Simulation summary

Crystal; Space group; Case; Theory; Result; lab value
trigonal CoNi2Sn6; P-3m1, #164; -; SevenNet-0 (machine-learned potential); lowest optical phonon frequency at Γ (imaginary shown as negative) 47.58 cm⁻¹; -
V4GeSn3; Cm; -; PBEsol; lowest optical phonon frequency at Γ (imaginary shown as negative) -41.45 cm⁻¹; -
rhombohedral SbGaN2; R3m, #160; -; MACE-MPA-0 (machine-learned potential); lowest optical phonon frequency at Γ (imaginary shown as negative) 60.29 cm⁻¹; -
trigonal HfZrCN; P3m1, #156; -; PET-MAD-S 1.6 (machine-learned potential); lowest optical phonon frequency at Γ (imaginary shown as negative) 151.3 cm⁻¹; -
CaCo2Se4; Fd-3m; -; PBEsol; lowest optical phonon frequency at Γ (imaginary shown as negative) 61.61 cm⁻¹; -
Al2S3; Cc; -; r2SCAN; lowest optical phonon frequency at Γ (imaginary shown as negative) 87.64 cm⁻¹; -
rhombohedral BaMgSe2; R-3m, #166; external pressure of 4 GPa; PBE; lowest optical phonon frequency at Γ (imaginary shown as negative) 101.3 cm⁻¹; -
alpha-elemental boron; -; biaxially strained by -0.8% in the (10-10) plane; PBEsol; "lowest optical phonon frequency at Γ (imaginary shown as negative) 488.7 cm⁻¹; average high-frequency dielectric constant 9.543; isotropically averaged refractive index n(λ → ∞) 3.089"; "unstrained B (beta-rhombohedral, R-3m): electronic permittivity = 8.4 (polycrystal, short-wavelength side of the 21 um absorption band); unstrained B (β-rhombohedral, R-3m): refractive index = 3.3 (at 500 nm)"
rhombohedral W4SeS7; R3m, #160; +1% (0001) biaxial strain, out-of-plane dimension fixed; PBE+D3(BJ); "lowest optical phonon frequency at Γ (imaginary shown as negative) 122.9 cm⁻¹; average high-frequency dielectric constant 12.03"; -
CuAu-ordered Ga2AsSb; P-4m2, #115; biaxially strained by +1.2% in the (001) plane; LDA; lowest optical phonon frequency at Γ (imaginary shown as negative) 59.36 cm⁻¹; -
tetragonal GdHf2Ge2; I4/mmm, #139; -; PET-OMat-S (machine-learned potential); lowest optical phonon frequency at Γ (imaginary shown as negative) 86.82 cm⁻¹; -
HfZrSe4; I-4m2; at 1.5 GPa; MACE-MPA-0 (machine-learned potential); lowest optical phonon frequency at Γ (imaginary shown as negative) -36.54 cm⁻¹; -
OsRu3Sb8; C2/m; -; PBEsol; lowest optical phonon frequency at Γ (imaginary shown as negative) 66.54 cm⁻¹; -
rutile tin(IV) oxide; P4_2/mnm, #136; biaxially strained by +2% in the (110) plane; LDA; lowest optical phonon frequency at Γ (imaginary shown as negative) 116.8 cm⁻¹; -
β-lithium aluminide; Fd-3m, #227; biaxially strained by -0.75% in the (001) plane; SevenNet-l3i5 (machine-learned potential); lowest optical phonon frequency at Γ (imaginary shown as negative) 229.2 cm⁻¹; -
CdI2; -; sheet, +3% biaxial strain in its plane; LDA; lowest optical phonon frequency at Γ (imaginary shown as negative) 53.55 cm⁻¹; -